Relaxed structures from a DFT study of dmap adsorbed on Ni/Si-terminated NiSi(111) precovered with 10.4 O per nm²

They can include metastable forms and reference structures, such as a clean host or a free molecule. Learned potentials proposed many of the starting structures, and made any amorphous part.

A slab (C5H12NNi56O17Si64), relaxed in rev-vdW-DF2 with the first 68 atoms held:
155
Lattice="12.7812 0 0 -2.3901 12.0786 0 0 0 25" pbc="T T F"
Si 12.391 1.375 6
Si 5.402 4.395 6
Si 11.195 7.415 6
Si 4.207 10.434 6
Ni 7.761 0.351 6.214
Ni 0.773 3.371 6.214
Ni 6.566 6.391 6.214
Ni -0.422 9.41 6.214
Si 2.795 2.331 6.349
Si 8.588 5.351 6.349
Si 1.6 8.37 6.349
Si 7.393 11.39 6.349
Si 8.068 2.721 6.425
Si 1.08 5.741 6.425
Si 6.873 8.76 6.425
Si -0.115 11.78 6.425
Ni 10.09 1.681 6.56
Ni 3.102 4.701 6.56
Ni 8.895 7.721 6.56
Ni 1.907 10.74 6.56
Si 5.46 0.657 6.774
Si 11.253 3.677 6.774
Si 4.265 6.697 6.774
Si 10.058 9.716 6.774
Ni 4.741 2.824 7.511
Ni 10.534 5.844 7.511
Ni 3.546 8.863 7.511
Ni 9.339 11.883 7.511
Ni 1.213 1.257 7.78
Ni 7.007 4.277 7.78
Ni 0.018 7.296 7.78
Ni 5.811 10.316 7.78
Si 7.483 0.404 8.517
Si 0.494 3.424 8.517
Si 6.288 6.443 8.517
Si -0.701 9.463 8.517
Ni 8.646 2.4 8.731
Ni 1.658 5.42 8.731
Ni 7.451 8.439 8.731
Ni 0.463 11.459 8.731
Si 10.668 1.36 8.866
Si 3.16 1.75 8.942
Si 3.68 4.379 8.866
Si 8.953 4.77 8.942
Si 9.473 7.399 8.866
Si 1.965 7.789 8.942
Si 2.485 10.419 8.866
Si 7.758 10.809 8.942
Ni 5.182 0.71 9.077
Ni 10.975 3.73 9.077
Ni 3.987 6.749 9.077
Ni 9.78 9.769 9.077
Si 6.345 2.706 9.291
Si -0.643 5.725 9.291
Si 5.15 8.745 9.291
Si -1.838 11.765 9.291
Ni -0.167 1.853 10.028
Ni 5.627 4.873 10.028
Ni -1.362 7.892 10.028
Ni 4.432 10.912 10.028
Ni 9.087 0.286 10.296
Ni 2.099 3.305 10.296
Ni 7.892 6.325 10.296
Ni 0.903 9.345 10.296
Si 8.368 2.453 11.033
Si 1.38 5.472 11.033
Si 7.173 8.492 11.033
Si 0.185 11.512 11.033
Ni 2.561 7.46 11.206
Ni 8.292 10.465 11.239
Si 11.028 0.64 11.418
Ni 3.744 1.382 11.351
Si 4.069 3.748 11.373
Si 10.312 9.452 11.404
Si 2.875 9.812 11.352
Si 5.808 0.35 11.528
Si 11.466 3.395 11.488
Si 4.578 6.429 11.462
Si 9.775 6.793 11.522
Ni 4.878 8.75 11.499
Ni 6.096 2.696 11.646
Ni 9.434 4.49 11.557
Ni -0.941 5.753 11.586
Ni -2.083 11.78 11.587
Si 5.989 10.791 11.713
Si 7.211 4.797 11.82
Si 0.332 7.858 11.909
Si 1.577 1.899 11.954
Ni -0.561 9.955 12.425
Ni 0.663 3.983 12.499
Ni 6.517 6.889 12.468
Ni 7.712 0.758 12.693
Ni 9.889 2.085 12.669
Ni 2.94 5.309 12.693
Ni 1.816 11.234 12.712
Ni 8.727 8.462 12.849
Ni 12.341 1.659 12.901
Ni 11.215 7.658 13.107
Ni 5.404 4.747 13.242
Ni 3.752 2.979 13.504
Si 2.174 7.22 13.482
Ni 3.199 9.159 13.485
Si 7.59 10.235 13.544
Ni 5.304 10.331 13.714
Si -1.706 11.666 13.819
Si 3.35 0.864 13.859
Si 6.648 2.919 13.881
Si 9.184 4.534 13.866
Si -0.823 5.57 13.896
Ni 0.644 8.642 14.15
Ni 1.47 2.467 14.338
O 8.108 3.45 14.527
O 10.836 4.295 14.55
Si 1.653 4.671 14.523
Si 5.603 7.269 14.493
O 8 11.467 14.549
O 4.781 8.716 14.55
Si 10.333 8.988 14.591
O 1.901 0.4 14.655
Si 9.476 0.792 14.661
Si 11.56 2.633 14.77
O 8.881 5.856 14.785
Si 8.355 7.402 14.807
Si 2.141 10.632 14.838
Si 6.847 0.322 14.877
O 6.125 1.831 15.029
Si 3.925 4.685 15.021
O 10.528 10.579 14.952
O 0.338 5.579 15.111
O 10.371 1.851 15.592
O 4.465 6.361 15.588
O 6.876 7.4 15.567
O 0.999 9.85 15.646
O 8.246 0.387 15.74
O 0.112 2.794 15.666
O 3.345 11.426 15.672
O 9.435 8.255 15.784
H 4.041 2.133 16.777
H 6.148 3.168 16.789
H 6.326 4.946 16.766
H 2.437 7.75 16.784
N 4.314 4.222 16.927
H 3.883 8.797 16.876
C 4.312 6.683 17.036
H 2.545 3.056 17.136
C 5.779 4.107 17.214
C 3.62 2.972 17.346
C 3.419 7.881 17.261
H 5.333 6.874 17.398
H 2.645 5.371 17.498
C 3.738 5.403 17.635
H 5.928 4.106 18.305
H 3.26 8.007 18.344
H 3.784 2.812 18.422
H 3.965 5.343 18.712

A slab (Ni56O16Si64), relaxed in rev-vdW-DF2 with the first 68 atoms held:
136
Lattice="12.7812 0 0 -2.3901 12.0786 0 0 0 25" pbc="T T F"
Si 12.391 1.375 6
Si 5.402 4.395 6
Si 11.195 7.415 6
Si 4.207 10.434 6
Ni 7.761 0.351 6.214
Ni 0.773 3.371 6.214
Ni 6.566 6.391 6.214
Ni -0.422 9.41 6.214
Si 2.795 2.331 6.349
Si 8.588 5.351 6.349
Si 1.6 8.37 6.349
Si 7.393 11.39 6.349
Si 8.068 2.721 6.425
Si 1.08 5.741 6.425
Si 6.873 8.76 6.425
Si -0.115 11.78 6.425
Ni 10.09 1.681 6.56
Ni 3.102 4.701 6.56
Ni 8.895 7.721 6.56
Ni 1.907 10.74 6.56
Si 5.46 0.657 6.774
Si 11.253 3.677 6.774
Si 4.265 6.697 6.774
Si 10.058 9.716 6.774
Ni 4.741 2.824 7.511
Ni 10.534 5.844 7.511
Ni 3.546 8.863 7.511
Ni 9.339 11.883 7.511
Ni 1.213 1.257 7.78
Ni 7.007 4.277 7.78
Ni 0.018 7.296 7.78
Ni 5.811 10.316 7.78
Si 7.483 0.404 8.517
Si 0.494 3.424 8.517
Si 6.288 6.443 8.517
Si -0.701 9.463 8.517
Ni 8.646 2.4 8.731
Ni 1.658 5.42 8.731
Ni 7.451 8.439 8.731
Ni 0.463 11.459 8.731
Si 10.668 1.36 8.866
Si 3.16 1.75 8.942
Si 3.68 4.379 8.866
Si 8.953 4.77 8.942
Si 9.473 7.399 8.866
Si 1.965 7.789 8.942
Si 2.485 10.419 8.866
Si 7.758 10.809 8.942
Ni 5.182 0.71 9.077
Ni 10.975 3.73 9.077
Ni 3.987 6.749 9.077
Ni 9.78 9.769 9.077
Si 6.345 2.706 9.291
Si -0.643 5.725 9.291
Si 5.15 8.745 9.291
Si -1.838 11.765 9.291
Ni -0.167 1.853 10.028
Ni 5.627 4.873 10.028
Ni -1.362 7.892 10.028
Ni 4.432 10.912 10.028
Ni 9.087 0.286 10.296
Ni 2.099 3.305 10.296
Ni 7.892 6.325 10.296
Ni 0.903 9.345 10.296
Si 8.368 2.453 11.033
Si 1.38 5.472 11.033
Si 7.173 8.492 11.033
Si 0.185 11.512 11.033
Ni 2.555 7.476 11.232
Ni 8.286 10.463 11.241
Si 11.022 0.634 11.415
Ni 3.732 1.398 11.384
Si 4.073 3.727 11.421
Si 4.581 6.44 11.436
Si 10.312 9.446 11.409
Si 2.864 9.836 11.357
Si 5.818 0.37 11.524
Si 11.463 3.387 11.49
Ni 9.443 4.489 11.54
Si 9.78 6.792 11.519
Ni 4.874 8.759 11.503
Ni 6.113 2.703 11.645
Ni -0.937 5.755 11.588
Ni -2.086 11.769 11.586
Si 5.975 10.797 11.735
Si 7.221 4.795 11.807
Si 1.538 1.866 11.925
Si 0.345 7.845 11.935
Ni 6.532 6.891 12.426
Ni -0.553 9.942 12.422
Ni 0.663 3.956 12.474
Ni 2.928 5.321 12.644
Ni 7.711 0.75 12.709
Ni 9.88 2.082 12.662
Ni 1.828 11.295 12.719
Ni 8.72 8.457 12.836
Ni 12.32 1.643 12.905
Ni 11.213 7.651 13.119
Ni 5.4 4.773 13.195
Ni 3.172 9.188 13.482
Ni 3.645 3.139 13.633
Si 2.232 7.211 13.55
Si 7.566 10.211 13.559
Ni 5.288 10.3 13.738
Si -1.718 11.669 13.823
Si 3.329 0.947 13.854
Si 6.595 3.007 13.936
Si 9.185 4.538 13.853
Si -0.796 5.543 13.886
Ni 0.646 8.602 14.162
Ni 1.415 2.434 14.354
Si 5.523 7.195 14.438
O 8.104 3.458 14.503
O 10.835 4.292 14.535
Si 1.713 4.588 14.525
O 4.721 8.659 14.537
O 7.977 11.457 14.546
O 1.911 0.376 14.641
Si 10.282 8.976 14.595
Si 9.432 0.768 14.654
O 8.893 5.868 14.747
Si 11.516 2.618 14.772
Si 8.287 7.381 14.799
Si 2.115 10.656 14.842
Si 6.795 0.37 14.9
Si 3.922 5.329 14.892
O 10.512 10.566 14.934
O 6.085 1.875 15.028
O 0.4 5.529 15.059
O 6.795 7.324 15.507
O 10.306 1.852 15.566
O 0.953 9.854 15.595
O 8.207 0.369 15.731
O 0.061 2.753 15.665
O 3.31 11.451 15.665
O 9.349 8.264 15.767
